We ran PBE on SrAgGe (space group P63/mmc) and found that its magnetic moment is 0.09 μB/atom.